Simulation summary

monoclinic gallium oxide, complex formed by a Ca substitutional on Ga and a Fe substitutional on Ga, S = 5/2 center of charge -1 and roughly C1 symmetry, on one Ga site coordinated by 6 O at 2.00 Å on average and another by 6 O at 2.00 Å on average; DD-PBE0 on HSE06 geometries; sum of Ca atomic spin populations 0.00 electrons; sum of Fe atomic spin populations 4.30 electrons; sum of Ga atomic spin populations 0.04 electrons; sum of O atomic spin populations 0.66 electrons
rutile tin dioxide, Ca substitutional on Sn, charge state +1, total spin 3/2, point group approx. Cs; PBEsol on HSE06 geometries (remark: the ground state is unsure; not a gapped ground state in this method); sum of Ca atomic spin populations -0.01 electrons; sum of O atomic spin populations 3.08 electrons; sum of Sn atomic spin populations -0.07 electrons
gallium nitride, complex formed by a Ca substitutional on Ga and H in an interstitial position, q = +1, S = 1/2, approximately C1 symmetry; DD-PBE0 on HSE06 geometries; sum of Ca atomic spin populations 0.04 electrons; sum of Ga atomic spin populations -0.02 electrons; sum of H atomic spin populations 0.00 electrons; sum of N atomic spin populations 0.98 electrons
monoclinic zirconia, complex formed by a Ca substitutional on Zr and a Ta substitutional on Zr, q = 0, S = 1/2, approximately C1 symmetry; DD-PBE0 on HSE06 geometries (remark: this charge is never the stable one); sum of Ca atomic spin populations 0.00 electrons; sum of O atomic spin populations 1.03 electrons; sum of Ta atomic spin populations 0.00 electrons; sum of Zr atomic spin populations -0.03 electrons